[r2SCAN with HSE06 band edges] MgZn2N2 in P-3m1, Zn interstitial (Zn_i), μ_i fixed by the host's decomposition phases (remark: further charges may be stable): energy of formation for net charge +2 with the electron chemical potential at the VBM = 0.89 eV, energy of formation for net charge +1 with the electron chemical potential at the VBM = 2.33 eV, energy of formation for net charge 0 with the electron chemical potential at the VBM = 3.77 eV
[r2SCAN with HSE06 band edges] hexagonal yttrium oxide in P-3m1, F incorporated on the O sublattice (F_O), 2d position, fractional coordinates 1/3, 2/3, 0.65, growth conditions that best promote this defect: energy of formation for net charge +1 with the electron chemical potential at the VBM = -3.95 eV
[r2SCAN+rVV10 with HSE06 band edges] BaAgSb in P6_3/mmc, Ag interstitial (Ag_i), growth conditions most conducive to defect formation: energy of formation for net charge +2 with the electron chemical potential at the VBM = 2.30 eV, energy of formation for net charge +1 with the electron chemical potential at the VBM = 1.50 eV, energy of formation for net charge -1 with the electron chemical potential at the VBM = 2.21 eV, energy of formation for net charge -2 with the electron chemical potential at the VBM = 3.07 eV, energy of formation for net charge -3 with the electron chemical potential at the VBM = 4.08 eV
[r2SCAN with HSE06 band edges] KAuS5 in Ibam, As on S's site, site 16k at 0.21 0.18 0.11, in the growth that favours it most: energy of formation for net charge +1 with the electron chemical potential at the VBM = 0.39 eV, energy of formation for net charge 0 with the electron chemical potential at the VBM = 1.17 eV, energy of formation for net charge -1 with the electron chemical potential at the VBM = 2.81 eV
[r2SCAN+rVV10 with HSE06 band edges] Cs2RbInP2 in Ibam, C incorporated on the P sublattice (C_P), growth conditions most conducive to defect formation: energy of formation for net charge +3 with the electron chemical potential at the VBM = 2.63 eV, energy of formation for net charge +2 with the electron chemical potential at the VBM = 2.40 eV, energy of formation for net charge +1 with the electron chemical potential at the VBM = 2.79 eV, energy of formation for net charge 0 with the electron chemical potential at the VBM = 3.51 eV, energy of formation for net charge -1 with the electron chemical potential at the VBM = 5.22 eV
[r2SCAN with HSE06 band edges] scheelite-type strontium chromate, Cl incorporated on the O sublattice (Cl_O), growth conditions most conducive to defect formation (remark: further charges may be stable): energy of formation for net charge +1 with the electron chemical potential at the VBM = -0.29 eV, energy of formation for net charge 0 with the electron chemical potential at the VBM = 1.86 eV
[r2SCAN+rVV10 with HSE06 band edges] CsDyS4 in P4/nbm, missing Dy atom (v_Dy), growth conditions most conducive to defect formation (remark: further charges may be stable): energy of formation for net charge -3 with the electron chemical potential at the VBM = 4.26 eV
[r2SCAN with HSE06 band edges] BaSc2Si3O10 in P2_1/m, Si antisite on the Sc site (Si_Sc), growth conditions most conducive to defect formation (remark: further charges may be stable): energy of formation for net charge +1 with the electron chemical potential at the VBM = -1.52 eV, energy of formation for net charge 0 with the electron chemical potential at the VBM = 3.29 eV, energy of formation for net charge -1 with the electron chemical potential at the VBM = 7.93 eV
[r2SCAN+rVV10 with HSE06 band edges] K2GeSe3 in P-1, Al incorporated on the Ge sublattice (Al_Ge), growth conditions most conducive to defect formation (remark: further charges may be stable): energy of formation for net charge +1 with the electron chemical potential at the VBM = 0.71 eV, energy of formation for net charge 0 with the electron chemical potential at the VBM = 0.54 eV, energy of formation for net charge -1 with the electron chemical potential at the VBM = 1.76 eV
[r2SCAN+rVV10 with HSE06 band edges] BaPdTe in I4_1md, O incorporated on the Te sublattice (O_Te), growth conditions most conducive to defect formation: energy of formation for net charge +1 with the electron chemical potential at the VBM = 3.74 eV, energy of formation for net charge 0 with the electron chemical potential at the VBM = 2.90 eV, energy of formation for net charge -1 with the electron chemical potential at the VBM = 4.00 eV, energy of formation for net charge -2 with the electron chemical potential at the VBM = 5.42 eV
[r2SCAN+rVV10 with HSE06 band edges] Cd3BeTe4 in P-43m, Te on Cd's site, in the growth that favours it most (remark: further charges may be stable): energy of formation for net charge +2 with the electron chemical potential at the VBM = 0.69 eV, energy of formation for net charge +1 with the electron chemical potential at the VBM = 0.93 eV, energy of formation for net charge 0 with the electron chemical potential at the VBM = 1.42 eV, energy of formation for net charge -1 with the electron chemical potential at the VBM = 2.82 eV, energy of formation for net charge -2 with the electron chemical potential at the VBM = 4.10 eV
[r2SCAN with HSE06 band edges] Ba5Si2N6 in P2_12_12_1, missing N atom (v_N), Wyckoff 4a, (x, y, z) = (0.16, 0.74, 0.71), μ_i fixed by the compound's decomposition products (remark: further charges may be stable): energy of formation for net charge +3 with the electron chemical potential at the VBM = -1.61 eV, energy of formation for net charge +2 with the electron chemical potential at the VBM = -0.72 eV, energy of formation for net charge +1 with the electron chemical potential at the VBM = 0.49 eV
[r2SCAN+rVV10 with HSE06 band edges] Ag2CdGeTe3Se in Cm, Sb incorporated on the Ge sublattice (Sb_Ge), growth conditions most conducive to defect formation: energy of formation for net charge +1 with the electron chemical potential at the VBM = 0.72 eV, energy of formation for net charge 0 with the electron chemical potential at the VBM = 1.10 eV, energy of formation for net charge -1 with the electron chemical potential at the VBM = 1.74 eV
[r2SCAN with HSE06 band edges] Ba3NF3 in P21/m, F on N's site, in equilibrium with the phases into which the crystal would decompose (remark: further charges may be stable): energy of formation for net charge +2 with the electron chemical potential at the VBM = -2.24 eV
[r2SCAN+rVV10 with HSE06 band edges] rock salt strontium selenide in Fm-3m, Se interstitial (Se_i), growth conditions most conducive to defect formation: energy of formation for net charge +2 with the electron chemical potential at the VBM = 1.36 eV, energy of formation for net charge +1 with the electron chemical potential at the VBM = 1.52 eV, energy of formation for net charge 0 with the electron chemical potential at the VBM = 1.88 eV, energy of formation for net charge -2 with the electron chemical potential at the VBM = 7.83 eV
[r2SCAN+rVV10 with HSE06 band edges] Tl4SiS4 in Cc, Br incorporated on the S sublattice (Br_S), Wyck. 4a, frac. coords. 0.35 0.35 0.63, most defect-favoring growth limit: energy of formation for net charge +1 with the electron chemical potential at the VBM = -0.64 eV, energy of formation for net charge -1 with the electron chemical potential at the VBM = 2.98 eV